Calculations on SiFI2(ads) → SiFI(ads) + I(ads) on HfSi(210) (Si termination, b < c < a setting) with harmonic transition-state theory on r2SCAN+rVV10//rev-vdW-DF2 (remark: the same calculation in rev-vdW-DF2 missed its lab check on barriers) yield a log10 of the forward rate constant in s⁻¹ at 200 °C of 11.5, a log10 of the forward rate constant in s⁻¹ at 300 °C of 11.7, a log10 of the forward rate constant in s⁻¹ at 400 °C of 11.8 and a log₁₀(k_−1/s⁻¹), reverse step, per site with θ = 1 for each reacting adsorbate, T = 300 °C of 11.5.
With HSE06 ΔSCF on r2SCAN+rVV10 geometries, we obtain for a C atom (in C5HF6O2; bonded to 3 F and C; one of 2 alike) of reacted hexafluoroacetylacetone (enol) (split into C5HF6O2 (on Ti) and H (on O)) on bare rutile TiO2(110) (coverage 0.87 per nm²) (remark: its lab check passed, but had no case like this; other products may be lower) a binding energy Eb of the carbon 1s level with respect to the vacuum level of the surface without adsorbates (calibrated to one measured line) of 298.19 eV.
Calculations on single C atom on NiSi(111) (Ni/Si termination) with 8.6 preadsorbed CO per nm² (in-plane cell area 1.16 nm²) with rev-vdW-DF2 (remark: this method missed its lab check on clean surfaces; the surface itself rearranges) yield a formation energy ΔEf with respect to gaseous CH4 and H2 of 2.07 eV and a change in E_ads with respect to the pristine surface (positive = less strongly bound) of 0.11 eV.
Calculations on Ta incorporated on an interfacial Al lattice site in a commensurate NiAl(110)/Ru(0001) heterostructure (substitutional solute, most open Al site, 0.93 nm² of interface per solute atom, 8:15 commensurate surface cells, in-plane rotation 30°, ruthenium strained -0.2% and -2.2%) with DFT-r2SCAN (remark: not checked against measurements; an idealized interface, with no sites tried inside the Ru) yield a segregation energy relative to a substitutional site in bulk NiAl (negative = favorable segregation) of -0.54 eV.
With r2SCAN molecular dynamics, we obtain for a recoiling N atom in BN (hexagonal BN structure, bonded to 3 B, 192-atom cell at 0 K, at r2SCAN+rVV10's lattice, kicked along [-0.1 -0.52 0.62 1], 77° from pointing at a bonded neighbour, on a line that passes 1.2 Å from the B atom 3.0 Å ahead, one trajectory after a recoil of 24.8 eV) a ΔE_pot at 2.43 fs (relative to the pristine crystal) of 1.30 eV, a ΔE_pot at 3.66 fs (relative to the pristine crystal) of 2.64 eV, a ΔE_pot at 5.54 fs (relative to the pristine crystal) of 5.17 eV, a ΔE_pot at 8.2 fs (relative to the pristine crystal) of 8.84 eV, a ΔE_pot at 11.98 fs (relative to the pristine crystal) of 12.92 eV and a ΔE_pot at 17.67 fs (relative to the pristine crystal) of 17.00 eV.
Calculations on the band of the Hf-O stretch of OH bonded to Hf and Ta (mixed with the Ta-O stretch of OH bonded to Hf and Ta; one mode per cell) at the reacting site after the step Ta-O-H* + HfCl4 → Ta-O-HfCl3* + HCl (earlier: TaCl5 binds at O-H and loses Cl as HCl, then H2O replaces the grafted group's Cl with OH, releasing HCl (four times)) on α-cristobalite SiO2(101) slab bearing 4.9 single silanols (≡Si-OH) per square nanometer of surface (in-plane cell area of 1.6 nm²) with DFT-PBEsol (remark: the product may have lower forms) yield an average bond length for the stretching mode of 2.138 Å.
With HISS + one-dimensional multiphonon theory with HSE06 coupling, we obtain for Mg on Zn's site next to a vacancy of Zn in InGaZnO4 [P2/m] (with its cations ordered, net spin 1 μB at charge -1 and 0 μB at charge -2) (remark: one charge is never the lowest (negative U); the carrier changes its orbital on the way; from an extrapolated curve; near or past the s-wave limit, so it only shows fast capture; such values missed their lab check badly, and real capture can be far faster) a hole capture cross section by direct multiphonon emission at room temperature for the defect in charge state -2 of 5.1e-13 cm².
Calculations on SiH3CH3 adsorbed on Ru/Si-terminated CsCl-type RuSi(110) precovered with 8.2 CH3 per nm² (in-plane cell area 0.97 nm²) with RPBE//rev-vdW-DF2 (remark: the same calculation in rev-vdW-DF2 missed its lab check on clean surfaces; the surface itself rearranges; the layer rearranges into a higher form than its reference, and a lower one may exist) yield an Ead (negative = bound) of 0.94 eV.
Calculations on the titanium-magnesium pair (Ti_Hf–Mg_Hf) in m-HfO2 (spin-polarized, total moment 1 μB at charge state -1 and 0 μB at charge state -2) with DD-r2SCAN (remark: one charge is never the lowest (negative U)) yield a (-1/-2) level relative to the valence band maximum of 1.54 eV and a (-1/-2) level's depth below the conduction band minimum of 5.04 eV.
With harmonic transition-state theory on RPBE//rev-vdW-DF2, we obtain for Si2H6* → SiH3SiH2* + H* on Rh(211) precovered with 1.7 hfac nm⁻² (1.78 nm² cell, hfac: hexafluoroacetylacetonate) (remark: the layer has a lower arrangement that the search missed; the search may have missed a lower arrangement of the layer; the saddle is mainly another motion than the bond's breaking) a decadic logarithm of the reactive sticking coefficient at 300 °C in the absence of blocking by the layer of -14.2.
Calculations on the [Ti(NO3)(H2O)5]²⁺ complex in water (pentagonal bipyramidal, doublet, ligand bound by 2 O; ligand, in any protonation state: nitrate) with ωB97M-V/SMD//B3LYP-D4 with no outer waters yield a WBI between Ti and the ligand's donor O of 0.34, a lowest Ti–H2O bond order (Wiberg) of 0.35 and a maximum Ti–OH₂ Wiberg bond index of 0.40.
With DD-PBE0 on HSE06 geometries, we obtain for the fluorine-germanium pair (F_i–Ge_Zr) in monoclinic O2Zr (charge 0, spin 1/2, about C1 symmetry, nucleus: Zr with 8 O at 2.05 to 2.38 Å, 2.23 Å from the atom with the most spin) (remark: a lower, rearranged state exists; the isotropic part lacks core polarization) an anisotropic component (A∥ − A_iso)/2 of the ⁹¹Zr hyperfine tensor of 0.39 MHz.
Calculations on the reaction Ir(C2H4)2(Cp)* + O* → Ir(cyclo[CCHCHCHCH])(C2H4)2* + OH* on Ir(100) with r2SCAN+rVV10//rev-vdW-DF2 (remark: the same calculation in rev-vdW-DF2 missed its lab check; a lower minimum lies just before the saddle; DFT didn't follow the whole path) yield an activation barrier with respect to the separately adsorbed reactants of 0.20 eV.
With DFT-HSE06, we obtain for the nitrogen-aluminum pair (N_O–Al_Sn) in tetragonal rutile O2Sn (charge -1, spin 1/2, about C2v symmetry, nucleus: O with 3 Sn at 2.04 to 2.09 Å, 2.74 Å from the atom with the most spin) a smallest-magnitude principal value of the ¹⁷O hyperfine tensor of 5.07 MHz, an intermediate-magnitude principal value of the ¹⁷O hyperfine tensor of 7.93 MHz, a ¹⁷O principal hyperfine coupling constant (largest in magnitude) of 8.59 MHz and a core-polarization contribution to the ¹⁷O isotropic hyperfine coupling constant of -0.05 MHz.
With DFT-HSE06, we obtain for the fluorine-chlorine pair (F_O–Cl_O) in α-Al2O3 [#167] (charge +1, spin 1/2, about C1 symmetry, nucleus: Cl with 4 Al at 2.17 to 2.30 Å, part of the defect, 3.86 Å from the atom with the most spin) (remark: this charge is never the stable one; the isotropic part lacks core polarization; in a test radical the isotropic part was over 25% off the all-electron value) a Fermi contact term for ³⁵Cl of 38.4 MHz and an anisotropic ³⁵Cl hyperfine parameter b (A∥ = a + 2b) of 1.31 MHz.
Calculations on a free-standing (0001) nanofilm (thickness 2.32 nm) of Ti [#194] (number of atomic layers N = 10) with PBEsol on rescaled r2SCAN geometries (remark: functionals differ widely on its moments) yield a Fermi-level DOS per atom of 1.20 states/(eV atom).
Calculations on Ta–O bond cleavage in TaO(OH)2-OTaO(OH)2 (a cluster model of Ta2O5) by F⁻ in aqueous solution (6 added explicit waters, c(etchant) = 1 mol/L, via initial addition of the new group to the metal) with r2SCAN-D4/SMD//B3LYP-D4 (remark: this method missed its lab check; the metal has fewer neighbors than in many solids, so may react far more easily than its film; the metal may hold too few waters; ωB97M-V's barriers on metals are below measured ones; forms with a further bridge, which can be much lower, were left out) yield an activation free energy at 25 °C (largest rise from the reactants or any earlier minimum) of 51.1 kJ/mol and a log10 of the pseudo-first-order Eyring rate constant per bond in s⁻¹ at 25 °C and 1 mol/L etchant of 3.8.
Calculations on the reaction Ti(N(CH3)2)2Cl2* → Ti(CH3NCH2)(N(CH3)2)Cl2* + H* on Al-terminated Al3Ti(110) precovered with 2.9 N(CH3)2 per nm² (in-plane cell area 1.4 nm²) with harmonic transition-state theory on RPBE//rev-vdW-DF2 (remark: the layer rearranges into a higher form than its reference, and a lower one may exist; the program warned about an electronic state; may be too fast, as any rise to the separated fragments isn't counted; the reactant is unbound in this method, so this means little) yield a log10 of the forward rate constant in s⁻¹ at 200 °C of -0.7, a log10 of the forward rate constant in s⁻¹ at 300 °C of 1.8 and a log10 of the forward rate constant in s⁻¹ at 400 °C of 3.5.
Calculations on the reaction Hf(NH2)Br3* + H* → Hf(NH2)Br2* + HBr* on Hf/N-terminated HfN(100) with rev-vdW-DF2 (remark: this method missed its lab check; a lower path, on which other bonds change too, may exist; freeing the products takes more than this barrier; a reactant or product has no intact minimum) yield an activation barrier with respect to the separately adsorbed reactants of 3.20 eV.
With PBEsol on r2SCAN+rVV10 geometries, we obtain for a shorted ferroelectric capacitor of (001)-oriented ZrO2 (space group Pca2_1) with LaO-terminated LaNiO3(001) electrodes (8 metal-cation planes, cubic perovskite LaNiO3 coherently strained to the film, abrupt and single-domain, polarization relative to the cubic fluorite phase) (remark: not checked against measurements; the electrode is strained by up to 5.7%; an electrode reconstructed) an internal electric field along the film normal (positive along the polarization) of -1.9 MV/cm.
With HSE06 on r2SCAN geometries, we obtain for a Zn atom (bonded to 5 O at 1.95 to 2.27 Å) in amorphous Ga-Zn oxide (Ga:Zn = 1:1) (defect-free, quenched sample 7) (remark: such values missed their lab check; a learned potential made the glass) a ⁶⁷Zn quadrupole coupling constant (C_Q) of -19.3 MHz.
Calculations on the reaction (CH3)2NNH2* → N(CH3)2* + NH2* on Ru(0001) precovered with 1.9 chd per nm² (1.59 nm² cell, chd: 1,3-cyclohexadiene) with RPBE//rev-vdW-DF2 (remark: any barrier to entering the layer is left out) yield an apparent activation barrier, referenced to the gas-phase reactant of 0.50 eV.
With ωB97M-V/C-PCM//B3LYP-D4, we obtain for the reaction of aqueous OH⁻ with Si(SiH3)3-Cl (a cluster model of Si after halogen etching) that breaks the Si-Cl bond (+1 explicit H2O, [etchant] = 1 M, direct attack, no adduct formed) (remark: this method missed its lab check; the change with temperature is unreliable; rough, as its top isn't a saddle; with so few waters the barrier may be far off) a log10 of the pseudo-first-order Eyring rate constant per bond in s⁻¹ at 80 °C and 1 mol/L etchant of 7.3.
With r2SCAN ΔSCF on r2SCAN+rVV10 geometries, we obtain for a Si atom (bonded to 2 H and 2 I, and to N of the surface) of intact adsorbed SiH2I2 on NH2/H-terminated Si(100)-(2×1) (one of each per dimer, all NH2 on the same side of the dimer row) (adsorption density 0.85 nm⁻²) (remark: its lab check passed, but had no case like this; at best metastable, as a reacted form is lower) a binding energy Eb of the silicon 2p3/2 level with respect to the vacuum level of the surface without adsorbates (calibrated to one measured line) of 105.49 eV, a ΔBE(Si 2p3/2) vs. the substrate peak of 2.24 eV, an initial-state Si 2p3/2 chemical shift referenced to the substrate signal of 1.18 eV and a final-state contribution to the Si 2p3/2 core-level shift relative to the substrate peak of 1.06 eV.
With DD-r2SCAN, we obtain for the arsenic–vacancy pair (v_Ge–As_Ge) in diamond-cubic Ge (spin-polarized, total moment 0 μB at charge state -1 and 1 μB at charge state -2) (remark: the spin is unsure; depends on the cell's size) a (-1/-2) level relative to the valence band maximum of 0.36 eV and a (-1/-2) level's depth below the conduction band minimum of 0.34 eV.
With HSE06-D3//r2SCAN+rVV10, we obtain for OH on AlN(10-10) (F on every top Al, H on every top N, one each) (molecular adsorption, coverage 1.08 nm⁻²) (remark: not checked against measurements; a bond of the surface opens) an energy of adsorption, negative when adsorption is favorable of -0.50 eV.
With r2SCAN ΔSCF on r2SCAN+rVV10 geometries, we obtain for an F atom (bonded to C; one of 6 alike) of intact adsorbed hexafluorobutadiene on clean (0001) surface of cobalt (adsorption density 1.19 nm⁻²) (remark: not checked against measurements) a ΔEB(F 1s) + Φ(adsorbate-free surface), relative to the average over 6 F bonded to C in gaseous C4F6 of -3.35 eV, an initial-state part of the F 1s shift (relative to F bonded to C in gaseous C4F6, a mean over 6 such atoms, after adding the adsorbate-free surface's work function) of -0.42 eV and a final-state (screening) part of the F 1s shift (relative to F bonded to C in gaseous C4F6, a mean over 6 such atoms, after adding the adsorbate-free surface's work function) of -2.93 eV.
Calculations on a zinc interstitial defect (Zn_i) in wurtzite GaN [#186] (neutral charge state) with DFT-HSE06 yield an on-site IFC of Zn (softest axis) of 11.2 eV/Å², an intermediate principal on-site spring constant k_mid of zinc of 11.7 eV/Å² and an on-site spring constant k_max of zinc in the direction of greatest stiffness of 21.5 eV/Å².
Calculations on the reaction Mo((CH3)3CN)2(N(CH3)2)2* + O* → Mo(CH3C(CH2)(CH3)N)((CH3)3CN)(N(CH3)2)2* + OH* on Mo(321) precovered with 7.8 O per nm² (1.67 nm² cell) with r2SCAN+rVV10//rev-vdW-DF2 (remark: the same calculation in rev-vdW-DF2 missed its lab check on clean surfaces' barriers; the layer rearranges into a higher form than its reference, and a lower one may exist; the clean surface's cell may differ in width) yield a ΔETS relative to the clean surface (gas-phase reference for both) of 2.08 eV.
With r2SCAN ΔSCF on HSE06 geometries, we obtain for a Si atom (bonded to 3 O at 1.62 to 1.68 Å and 1 N at 1.75 Å; 4.4 Å from the defect's centre; 2.8 Å into the amorphous Si4O5N2 from the other interface) at interstitial H (charge +1; 4.9 Å into the amorphous Si4O5N2 from the interface) in a stack of Si4O5N2-covered Si(001) (remark: atoms' shifts narrowly missed their lab check; one small model of the interface; the frozen core made Si's shifts 12% too large in test molecules) a ΔBE (Si 2p, same atom, with defect minus without) of 0.42 eV.
With TASK on r2SCAN geometries, we obtain for Se-doped GaAlAs2 (P-4m2, 1.4×10²¹ cm⁻³, 6.25% of As sites substituted) (ordered alloy, periodic dopants in charge state q = 0, undoped lattice parameters from r2SCAN, w/o SOC) (remark: not checked against measurements) an energy of the Γ valley above the CBM (undoped) of 0.159 eV, a change in Γ-valley energy upon doping, measured from the conduction band edge of -0.039 eV, a separation above the conduction band edge of the valley at 0.94 of the way from Γ to M, undoped host of 0.352 eV and a variation with doping of Ec − E_CBM for the valley at 0.94 of the way from Γ to M of 0.026 eV.
With optB88-vdW//rev-vdW-DF2, we obtain for SiH4 adsorbed on Si-terminated Mo3Si(110) precovered with 8.9 Cl per nm² (1.35 nm² cell) (remark: the same calculation in rev-vdW-DF2 missed its lab check on clean surfaces; it binds differently on the clean surface) a change in E_ads with respect to the pristine surface (positive = less strongly bound) of 1.05 eV.